First-principles data

Sr-terminated orthorhombic perovskite-type SrZrO3 (010)–Zr (0001) interface
functional: r2SCAN+rVV10
remark: this method failed a lab check: a work of adhesion's change between two substrates
reversible work per unit area to separate the interface into two free surfaces: 1.57 J m⁻²
adhesion energy Wad (capped at twice the metal's surface energy): 1.57 J m⁻²
Young–Dupré contact angle: 101 degrees

hexagonal Ru7B3 (0001)/cubic CdF2 (111)
functional: r2SCAN+rVV10
remark: this method failed a lab check: work of separation
work per unit area to separate the interface into two free surfaces: 1.31 J m⁻²

tetragonal In (001)/cubic RbBr (100), lattice match 2
functional: r2SCAN+rVV10
remark: this method failed a lab check: work of separation
work per unit area to separate the interface into two free surfaces: 0.256 J m⁻²

Im-3m Cr(100) on Fm-3m MgO(100)
functional: r2SCAN+rVV10
remark: this method failed a lab check: work of separation
work per unit area to separate the interface into two free surfaces: 2.33 J m⁻²

cubic HoHg (100)/cubic MgO (100)
functional: r2SCAN+rVV10
remark: this method failed a lab check: work of separation
work per unit area to separate the interface into two free surfaces: 0.815 J m⁻²

triclinic Mg2V2O7 (001)/cubic PbSe (110)
functional: r2SCAN+rVV10
work per unit area to separate the interface into two free surfaces: 0.356 J m⁻²
shortest nearest-neighbor distance across the interface: 2.62 angstrom
interfacial dipole: 0.0821 eV

P42/mnm TiO2(100) on Pnma SnSe(100)
functional: r2SCAN+rVV10
work per unit area to separate the interface into two free surfaces: 0.297 J m⁻²
shortest nearest-neighbor distance across the interface: 2.76 angstrom
interfacial dipole: 0.433 eV

cubic BeTe (110)/cubic CdTe (110)
functional: r2SCAN+rVV10
work per unit area to separate the interface into two free surfaces: 0.0923 J m⁻²
shortest nearest-neighbor distance across the interface: 2.58 angstrom
interfacial dipole: 0.183 eV

P31c Si3N4(10-10) on Pmc21 AlGaN2(100) [wurtzite (11-20)]
functional: r2SCAN+rVV10
work per unit area to separate the interface into two free surfaces: 2.46 J m⁻²
shortest nearest-neighbor distance across the interface: 1.51 angstrom
interfacial dipole: 2.24 eV

Pnma SrZrO3(010) on C2/m Al2O3(100)
functional: r2SCAN+rVV10
work per unit area to separate the interface into two free surfaces: 2.01 J m⁻²
shortest nearest-neighbor distance across the interface: 1.93 angstrom
interfacial dipole: -1.25 eV

trigonal CaMg2Sb2 (0001)/cubic Si (100)
functional: r2SCAN+rVV10
work per unit area to separate the interface into two free surfaces: 1.19 J m⁻²
shortest nearest-neighbor distance across the interface: 2.63 angstrom
interfacial dipole: -1.60 eV

cubic Ir (100)/tetragonal Zr3Ge (100)
functional: r2SCAN+rVV10
work per unit area to separate the interface into two free surfaces: 5.55 J m⁻²
shortest nearest-neighbor distance across the interface: 2.46 angstrom
contact potential difference Φ(Ir) − Φ(Zr3Ge): 2.12 eV

cubic KF (100)/orthorhombic Bi2Al4O9 (010)
functional: r2SCAN+rVV10
work per unit area to separate the interface into two free surfaces: 0.243 J m⁻²
shortest nearest-neighbor distance across the interface: 2.38 angstrom
interfacial dipole: -0.375 eV

cubic TiC (100)/cubic Li3Sb (100)
functional: r2SCAN+rVV10
remark: this method failed a lab check: work of separation
work per unit area to separate the interface into two free surfaces: 0.980 J m⁻²

monoclinic MgWO4 (010)/orthorhombic ZnO2H2 (001)
functional: r2SCAN+rVV10
work per unit area to separate the interface into two free surfaces: 1.34 J m⁻²
shortest nearest-neighbor distance across the interface: 1.98 angstrom
interfacial dipole: -0.840 eV

cubic MgSe (100)/hexagonal MgTe (11-20)
functional: r2SCAN+rVV10
work per unit area to separate the interface into two free surfaces: 0.288 J m⁻²
shortest nearest-neighbor distance across the interface: 2.92 angstrom
interfacial dipole: -0.832 eV